DFT results

CrCo$_4$Ga$_3$ (P4/mmm, tetragonal), neutral Co-on-Cr antisite defect (CoCr), 32 atoms per supercell / r2SCAN / density of states within about 0.4 eV of the Fermi energy 0.448 states/eV per atom / near-E$_F$ spin polarization 24.94 % / net spin magnetic moment per cell 18.12 μ_B / largest local spin magnetic moment μ$_{spin}$ 2.268 μ_B
MgGaAlSe$_2$Te$_2$ (P1, triclinic) / CAM-B3LYP / calculated largest gap near E$_F$ 5.084 eV / calculated gap between the highest occupied and lowest unoccupied levels 5.084 eV
TiRuO$_3$ (P2$_1$/m, monoclinic), Pt-for-Ti substitution (PtTi), substituted fraction x = 1/8 / HSE12 / calculated gap between the highest occupied and lowest unoccupied levels 1.698 eV / net spin magnetic moment per cell 2 μ_B / largest local spin magnetic moment μ$_{spin}$ 0.675 μ_B
ordered Ga$_{0.5}$Al$_{0.5}$As (Cm, monoclinic) / LDA / density of states within about 0.4 eV of the Fermi energy 0.391 states/eV per atom
YSc$_5$AlN$_7$ (Cm, monoclinic), neutral vacant Sc site (VSc) (site 2 of 5), 28 atoms per supercell / r2SCAN / average outward displacement of the defect's nearest neighbors 0.118 Å / largest displacement magnitude among host-lattice atoms 0.196 Å
SbAsTe$_3$ (C2/m, monoclinic) / HSE06+D3 / average layer spacing d$_{avg}$ 7.261 Å
BaCaWO$_3$F$_4$ (Cc, monoclinic) / r2SCAN (remark: doubtful: it includes the strain energy of another functional's geometry) / E$_f$ -3.40 eV/atom
SrMn$_2$F$_6$ (P$\bar{3}$1m, trigonal), (10$\bar{1}$1) surface plane, 14.0 Å thick film / HISS / net magnetic moment μ 1.11 μ_B/atom